{"formula": "Ga6AsSb5", "sg": "Pmm2, #25", "xc": "r2SCAN meta-GGA", "bulk modulus [GPa]": 57}
{"formula": "RbFeF6", "sg": "R-3m, #166", "case": "on the lattice of RbRuF6", "xc": "r2SCAN meta-GGA", "bulk modulus [GPa]": 13}
{"formula": "AuPb", "sg": "P6_3/mmc, #194", "case": "on the lattice of AuSn", "xc": "r2SCAN meta-GGA", "bulk modulus [GPa]": 116}
{"formula": "ScAuIn5", "sg": "P4/mmm, #123", "xc": "DFT (PBEsol)", "bulk modulus [GPa]": 67}
{"formula": "Li2Ga2SiS6", "sg": "Cc, #9", "case": "on the lattice of Li2In2SiS6", "xc": "HSE06 hybrid DFT", "bulk modulus [GPa]": 23}
{"formula": "Ta4V5", "sg": "P-3m1, #164", "case": "on the lattice of Ta4Nb5", "xc": "SevenNet-0 (machine-learned potential)", "bulk modulus [GPa]": 89}
{"formula": "Lu2VNiO6", "sg": "R-3, #148", "xc": "MACE-MPA-0 (machine-learned potential)", "bulk modulus [GPa]": 140}
{"formula": "ordered Sr0.25Ba0.75Au", "sg": "P3m1, #156", "case": "on the lattice of SrCa3Au4", "xc": "r2SCAN meta-GGA", "bulk modulus [GPa]": 27}
{"formula": "Ru3Ge", "sg": "Pm-3m, #221", "xc": "rVV10", "remark": "doubtful", "bulk modulus [GPa]": 207}
{"formula": "Ti4FeC2N3", "sg": "R3m, #160", "xc": "PET-OMat-S (machine-learned potential)", "bulk modulus [GPa]": 270}
{"formula": "MgLuCu2", "sg": "Fm-3m", "xc": "DFT (PBEsol)", "bulk modulus [GPa]": 83}
{"formula": "Ga2SSeTe", "sg": "Cm, #8", "xc": "HSE06 hybrid DFT", "bulk modulus [GPa]": 28}